Computed values

interstitial O atom in the vicinity of the a-HfO2/a-InGaZnO4 interface, 6.9 Å into the amorphous InGaZnO4 from interface 2, bonded to 1 In + 1 O + 1 Zn at charge 0, bonded to 1 Ga + 3 Zn at charge -2; HSE06 (remark: one site in one model; a metastable level; the glass itself may hold the carrier; includes a wider rearrangement of the stack; the defect moves or rebonds away from this site; not converged with the cell's size; its depth differs with its charge; this method missed its lab check; includes rebonding); vertical trap level ET − EV(a-InGaZnO4) for charge -1 → -2: 2.92 eV; relaxation energy after the vertical transition from charge -1 to -2: 1.99 eV; total mass-weighted displacement, -1/-2: 29.8 amu^½ Å